Calculated properties

PBEsol run on CsRbAs2O5 (space group P1) finished: electron band mass = 1.14 m₀
rMS-RPBEl run on O3Sr2Zn (space group P-3m1) finished: electron band mass = 0.34 m₀
MS2 run on ordered PbS0.2Te0.8 (space group R-3m) (remark: doubtful) finished: electron band mass = 0.13 m₀
HSE06 run on GeMg2O4 (space group Fd-3m), 5 GPa finished: electron band mass = 0.35 m₀
HSE06+D3 run on SeTe2 (space group P63mc), uniaxially strained by +3% along [0001] finished: electron band mass = 0.12 m₀
r²SCAN run on C4H10N2S4 (space group P21/c) finished: electron band mass = 1.31 m₀
r²SCAN+D3(BJ) run on C2H7N3O2 (space group P-1), (010) plane strained biaxially by -1.2% finished: electron band mass = 3.23 m₀
r²SCAN run on BrCl2Cs (space group P63/mmc), (0001) plane strained biaxially by +1% finished: electron band mass = 2.12 m₀